Al3PO7 [R3m], neutral Al monovacancy, 33-atom cell, μi = μi(pure element) / MACE-MPA-0 (machine-learned potential) / energy of formation: 12.32 eV
Al4Zr2C5 [R-3m], Mn substituting for Al (site 1 of 2), 1 in 12 / r²SCAN / substitutional energy: 0.95 eV